Simulation summary

zinc-blende aluminium phosphide [F-43m], Y(Al), charge state q = 0 by PBEsol (partly with r2SCAN force constants) + T-matrix and Boltzmann transport (remark: the same calculation in r2SCAN missed its lab check; from a small supercell, whose images affect the defect strongly) => threshold defect concentration (lowering the lattice thermal conductivity at 300 K by 10%) 2.3e+18 cm⁻³, threshold defect concentration (lowering the lattice thermal conductivity at 300 K by 50%) 6.5e+19 cm⁻³
Ru(0001) with 6.0×10¹⁴ cm⁻² Cl adsorbed on the terrace, etch step *RuO3 + *Cl → RuO3Cl(g) (the Ru is an adatom, and takes Cl from the terrace), lateral cell area of 1.01 nm² by transition-state theory on rev-vdW-DF2//r2SCAN+rVV10 (remark: not checked against measurements; a higher saddle may lie on the way; the products lie above the transition state; the saddle may be that of another motion) => log10 of the rate constant of crossing the barrier in s⁻¹ (25 °C) -1.3, log10 of the rate constant of crossing the barrier in s⁻¹ (250 °C) 4.9, log10 of the rate constant of crossing the barrier in s⁻¹ (600 °C) 8.2
tungsten monocarbide [P-6m2], WC-type phase, stretched in the [2-1-10] direction under uniaxial stress conditions by r²SCAN => transverse strain (perpendicular to the load and to [0001], at 30% tensile strain) -11.5 %
diamond cubic elemental silicon, Sb(Si)–H(i) center, charge 0, atom: Sb with 4 Si at 2.56 to 2.88 Å, part of the defect by HSE06 ΔSCF on r2SCAN geometries (remark: such values missed their lab check, which had only other elements; one k-point can split like atoms by about 0.3 eV) => core-level Sb 3d binding-energy shift (relative to Sb on Si's site at charge +1) -0.90 eV
P-4m2 Si3Ge with 2.5×10²⁰ Sn atoms/cm³ occupying 0.694% of the Si positions, ordered alloy, periodic array of neutral dopants, site beside 2 Si and 2 Ge, at the undoped r2SCAN lattice, site symmetry mm2, no spin-orbit coupling by TASK on r2SCAN geometries (remark: not checked against measurements; another form is close in energy, and other methods may prefer it) => dopant scattering potential for electrons (rms matrix element times cell volume, between states 0.38 Å⁻¹ apart and 0.18 eV from the band edge) 22 eV Å³
TiBr3(ads) on Al3Ti(110) with Al termination by rev-vdW-DF2 (remark: this method missed its lab check; the program warned about an electronic state) => adsorption energy (negative if bound) -2.74 eV, formation energy (against Ti(s), HBr(g) and H2(g)) -5.47 eV
the reaction cyclo[CCCH2CHCCCHCH2]* → CCHCH2CCCH2CHC* on Rh(211) by r2SCAN+rVV10//rev-vdW-DF2 (remark: the same calculation in rev-vdW-DF2 missed its lab check; the slab's lower magnetic state isn't used) => activation barrier from the adsorbed reactant 0.91 eV
interstitial H in a stack of amorphous Ta2O5 between TiN(001) electrodes with 5.2 more O per nm², 2.4 Å from the electrode's outer plane at interface 1, 8.6×10¹³ per cm² by LAK (remark: one site in one model; not checked against measurements) => formation energy at the electrode's Fermi level (against H2 molecules) -0.24 eV
the gas-phase reaction Ag(nacnac) → Ag + nacnac, nacnac: N,N'-dimethyl-2,4-pentanediiminato by PBE0-D3(BJ) (remark: not checked against measurements) => bond dissociation enthalpy at 298 K 199.6 kJ/mol, reaction entropy at 298 K and 1 bar 155 J/(mol K)
bare Cu(111), surface Cu atom (bonded to 9 Cu, and to Mo of the adsorbate; level with the adsorbate-free surface's top heavy atom; one of 2 alike) beside the adsorbed product of the step Mo(CO)6 → Mo(CO)5* + CO*, coverage 1.14 per nm² by PBEsol ΔSCF on r2SCAN+rVV10 geometries (remark: its lab check passed, but had no case like this; the product may have lower forms) => core-level Cu 2p3/2 binding energy (from the Fermi level, calibrated to one measured line) 932.73 eV, core-level Cu 2p3/2 binding-energy shift (relative to the substrate's own line) -0.08 eV
polar o-HfO2 with 6.25% of the cations replaced by Ni and 3.12% of the O sites left vacant as compensation, stress-free, one Hf30Ni2O62 SQS, monodomain, 1 = long axis, 3 = polarization direction with fluorite as the nonpolar reference by LDA (remark: not checked against measurements; the gap is narrow, which makes responses unsure) => elastic constant C11 386 GPa, elastic constant C22 385 GPa, elastic constant C33 396 GPa, elastic constant C23 140 GPa, elastic constant C13 132 GPa, elastic constant C12 160 GPa
the gas-phase ligand exchange MoH2Cp2 + AlCl3 → MoHCp2Cl + AlHCl2 by ωB97M-V//ωB97X-D3(BJ) (remark: not checked against measurements) => reaction enthalpy at 298 K 83.8 kJ/mol, Gibbs energy of reaction at 100 °C and 1 bar 80.4 kJ/mol, Gibbs energy of reaction at 200 °C and 1 bar 79.6 kJ/mol, Gibbs energy of reaction at 300 °C and 1 bar 78.9 kJ/mol, Gibbs energy of reaction at 400 °C and 1 bar 78.1 kJ/mol